Computed values

AgNiP in No. 129 was studied in r2SCAN, where its DOS near EF (about ±0.2 eV) equals 0.684 states/eV per atom, its Drude plasma energy ħω_p averaged over directions equals 5.482 eV, its Drude plasma frequency for light polarized in the basal plane equals 5.855 eV, its ħω_p,c equals 4.647 eV, its ρ0λ averaged over transport directions equals 8.411 10⁻¹⁶ Ω m² and its (ρλ)_ab equals 7.471 10⁻¹⁶ Ω m².
Within LDA, TiAg in No. 51 (-1.2% biaxial strain in the (010) plane) is found to have a DOS near EF (about ±0.2 eV) of 1.389 states/eV per atom, an avg. Fermi velocity vF of 2.354 10⁵ m/s, a spin polarization near the Fermi level of -6.34 % and a maximum site-projected spin moment of 0.484 Bohr magnetons.
LaIr2B2N in No. 139 (+1.6% uniaxial strain along [001]) was studied in LDA, where its DOS near EF (about ±0.2 eV) equals 0.205 states/eV per atom, its E(ε) − E(0) equals 2.427 meV/atom and its uniaxial normal stress (compression negative) equals 4.011 GPa.
Within HSE06, V4Mo2N3 in C2 is found to have a DOS near EF (about ±0.2 eV) of 0.524 states/eV per atom, a G_VRH of 148.6 GPa, a polycrystalline Young's modulus (Hill) of 385.6 GPa, a νH of 0.298, a polycrystalline longitudinal elastic wave velocity vl of 8.279 km/s and a polycrystalline transverse sound velocity of 4.444 km/s.
Within LAK, TiTa2B4 in Immm is found to have a DOS near EF (about ±0.2 eV) of 0.175 states/eV per atom.
Within HSE06, TiSi2Se6 in P-31m is found to have a DOS near EF (about ±0.2 eV) of 0.110 states/eV per atom, a G_VRH of 50.56 GPa, a polycrystalline Young's modulus (Hill) of 127.7 GPa, a second-order elastic constant C11 of 163.0 GPa, a second-order elastic constant C12 of 62.37 GPa and a second-order elastic constant C13 of 57.82 GPa.
Within r2SCAN, TiZnBi in No. 139 is found to have a DOS near EF (about ±0.2 eV) of 0.567 states/eV per atom.
CuIn2 in No. 225 was studied in HSE06, where its DOS near EF (about ±0.2 eV) equals 0.286 states/eV per atom and its avg. Fermi velocity vF equals 15.29 10⁵ m/s.
Within rVV10, MoSeTe in No. 164 is found to have a DOS near EF (about ±0.2 eV) of 0.489 states/eV per atom.
Within vdW-DF-cx, Zr3SiSe in No. 63 (+2.4% biaxial strain in the (001) plane, other dimensions held) is found to have a DOS near EF (about ±0.2 eV) of 0.677 states/eV per atom.
HfZr3Hg2 in P4mm was studied in PBEsol, where its DOS near EF (about ±0.2 eV) equals 1.029 states/eV per atom, its G_VRH equals 25.70 GPa, its polycrystalline Young's modulus (Hill) equals 71.55 GPa, its second-order elastic constant C11 equals 162.2 GPa, its second-order elastic constant C12 equals 63.35 GPa and its second-order elastic constant C13 equals 116.8 GPa.
Within LDA, WFe5 in No. 189 (on the lattice of WNi5) is found to have a DOS near EF (about ±0.2 eV) of 1.260 states/eV per atom, a maximum site-projected spin moment of 0.003 Bohr magnetons and a spin polarization near the Fermi level of -0.10 %.
Within AM05, NiAu3In2 in No. 164 is found to have a DOS near EF (about ±0.2 eV) of 0.323 states/eV per atom.
AlRh2Si in P4/mmm was studied in HSE12s, where its DOS near EF (about ±0.2 eV) equals 0.240 states/eV per atom and its avg. Fermi velocity vF equals 7.507 10⁵ m/s.
Sc2CH2 in No. 164 was studied in rSCAN, where its DOS near EF (about ±0.2 eV) equals 0.112 states/eV per atom.
MoSi in No. 198 (on the lattice of VSi) was studied in PBEsol+SOC, where its DOS near EF (about ±0.2 eV) equals 0.610 states/eV per atom.
Within PBEsol+SOC, MgPd3Pt2 in No. 164 is found to have a DOS near EF (about ±0.2 eV) of 0.929 states/eV per atom.
Within r2SCAN, SrMg2La in P4/mmm is found to have a DOS near EF (about ±0.2 eV) of 0.952 states/eV per atom, a Drude plasma energy ħω_p averaged over directions of 3.072 eV, a Drude plasma frequency for light polarized in the basal plane of 3.379 eV, a ħω_p,c of 2.341 eV, a ρ0λ averaged over transport directions of 20.32 10⁻¹⁶ Ω m² and a (ρλ)_ab of 17.08 10⁻¹⁶ Ω m².
WMoRhCu in No. 47 (on the lattice of WMoRhPt) was studied in HSE06, where its DOS near EF (about ±0.2 eV) equals 0.775 states/eV per atom and its avg. Fermi velocity vF equals 4.407 10⁵ m/s.
TiZrNi2 in Amm2 was studied in revTPSS, where its DOS near EF (about ±0.2 eV) equals 0.722 states/eV per atom and its avg. Fermi velocity vF equals 2.508 10⁵ m/s.
Within HSE06, Pt5GaP in No. 123 (-3% uniaxial strain along [110]) is found to have a DOS near EF (about ±0.2 eV) of 0.125 states/eV per atom, an E(ε) − E(0) of 16.52 meV/atom and a uniaxial normal stress (compression negative) of -12.44 GPa.
Within LDA, Cu2PdZn3 in No. 123 is found to have a DOS near EF (about ±0.2 eV) of 0.300 states/eV per atom.
MnAu5 in No. 189 (at 3 GPa) was studied in PBEsol, where its DOS near EF (about ±0.2 eV) equals 0.433 states/eV per atom, its spin polarization near the Fermi level equals -31.00 % and its maximum site-projected spin moment equals 4.052 Bohr magnetons.
Within PBEsol, RuAl7 in Cmmm is found to have a DOS near EF (about ±0.2 eV) of 0.467 states/eV per atom, a G_VRH of 40.23 GPa, a polycrystalline Young's modulus (Hill) of 108.2 GPa, a νH of 0.345, a polycrystalline longitudinal elastic wave velocity vl of 6.516 km/s and a polycrystalline transverse sound velocity of 3.171 km/s.